formula & symmetry & system & theory & remark & result \\
\hline
ordered Ti$_{0.5}$Hf$_{0.5}$O$_2$ & I4$_1$/a & using the TiGeO$_4$ cell parameters & DFT-PBEsol & without LO-TO splitting & highest optical phonon frequency at Γ 850 cm-1 \\
LuCoH6 & R-3m & +0.75% biaxial strain in the (0001) plane & DFT-PBEsol & - & total (electronic + ionic) dielectric constant 50.2 \\
BaAu4ZnIn & I-4m2 & - & GAM & - & theoretical band gap 0.00 eV \\
KGeAs & P3m1 & - & PBEsol+D3 & doubtful: the gap is so narrow that the bands may be inverted & orientationally averaged effective hole mass (harmonic average) 0.241 m₀ \\
AuInPd$_2$ & Pmm2 & - & PET-OMAD-S (machine-learned potential) & - & cell volume per atom 16.4 Å3/atom \\
Zr5Te & Cmmm & at 8 GPa & DFT-HSE06 & - & cell volume per atom 20.9 Å3/atom \\
MgCdB$_4$C$_4$ & P2/m & - & DFT-PBEsol & - & cell volume per atom 9.9 Å3/atom \\
Hg2Cd2SeTe3 & Amm2 & - & DFT-r2SCAN & - & cell volume per atom 33.8 Å3/atom \\
Nb$_2$MnRu & Fm$\bar{3}$m & - & HSE12 & - & theoretical band gap 0.00 eV \\
ScIn3GaN5 & R3m & -2.25% biaxial strain in the (0001) plane & PET-MAD-S 1.6+D3(BJ) (machine-learned potential) & - & strain energy 13.82 meV/atom; average of the two in-plane principal stresses (tension taken as positive) -7.054 GPa \\
Y$_4$Rh$_4$PbSi$_3$ & I4mm & - & DFT-PBEsol & without LO-TO splitting & highest optical phonon frequency at Γ 328 cm-1 \\
MgAgCl$_3$ & R$\bar{3}$ & - & DFT-PBEsol & - & softest optical mode frequency at q = 0 (negative if unstable) 30.76 cm-1; mean electronic dielectric constant ε$_∞$ 3.634; zero-frequency electronic refractive index (directional average) 1.906; birefringence (n$_e$ − n$_o$) -0.021 \\
ordered K$_{1.5}$Na$_{0.5}$O & P$\bar{4}$m2 & - & DFT-r2SCAN & - & cell volume per atom 19.8 Å3/atom \\
NaLi$_4$NBr$_2$ & R$\bar{3}$m & - & DFT-HSE06 & - & softest optical mode frequency at q = 0 (negative if unstable) 68.12 cm-1 \\
CaMn2As2 & P-3m1 & +1% biaxial strain in the (0001) plane & DFT-r2SCAN & not the ground state & density of states N(E) averaged over approximately E$_F$ ± 0.2 eV 0.260 states/eV per atom; near-E$_F$ spin polarization -54.47 %; maximum site-projected spin moment 4.477 μ_B; strain energy 1.556 meV/atom; average of the two in-plane principal stresses (tension taken as positive) 1.235 GPa \\
Ca4H3F5 & P-43m & - & MS2 & - & cell volume per atom 13.5 Å3/atom \\